Compound, Space group, Theory, Result
cesium hexabromotungstate(IV) (Cs2WBr6), "I4/mmm, tetragonal", r2SCAN+rVV10, theoretical energy gap 0.21 eV
Fe2CuNaO4, "P21, monoclinic", r2SCAN, density ρ 3.87 g/cm^3; decomposition energy ΔE_d (compound minus competing phases) 75 meV per atom; cohesive energy of the solid 4.65 eV atom⁻¹
BeLi6SiN4, "I-4, tetragonal", r2SCAN, net magnetization 0.00 μB per atom
CrSiO2F2, "Cmcm, orthorhombic", HSE06, theoretical E_g^dir 4.56 eV